Crystal  System  Method  Remark  O-H bond length (charge state +2) [Å]  Harmonic O-H stretch wavenumber (charge state +2) [cm-1]  Anharmonic O-H stretch wavenumber (charge state +2) [cm-1]  Harmonic O-D stretch wavenumber (charge state +2) [cm-1]  Anharmonic O-D stretch wavenumber (charge state +2) [cm-1]
an O vacancy with added 2 H near the interface of Al2O3 on GaN(0001)  2.7 Å into the amorphous Al2O3 from interface 1, the Ga face, (0001), of GaN against Al2O3  r²SCAN  one site in one model; this method missed its lab check  0.973  3656  3482  2662  2568